Computed values

rhombohedral thallium strontium lead oxide Tl2SrPbO6 (#146) / r²SCAN / E(VB) − E(VB−1) 0.00 eV
rhombohedral calcium mercury bromide Ca3HgBr8 (#166) / r2SCAN+rVV10 / E(VB) − E(VB−1) 0.00 eV
orthorhombic TiP2Se6 (#43) / r2SCAN+rVV10 / E(VB) − E(VB−1) 0.17 eV
orthorhombic strontium gold tin selenide SrAu2SnSe4 (#23) / r2SCAN+rVV10 / E(VB) − E(VB−1) 1.00 eV